{"formula": "Fe4Sr4O11", "sg": "#123", "case": "element: Fe", "xc": "r2SCAN", "⁵⁷Fe IS range over all sites [mm/s]": 0.47, "QS of ⁵⁷Fe [mm/s]": 1.08}